Computed values

KNbO3 [Amm2], N substituting for O (5-fold site), 1 in 24
functional: HSE
remark: doubtful
calculated largest spacing between adjacent energy levels near the Fermi level: 1.871 eV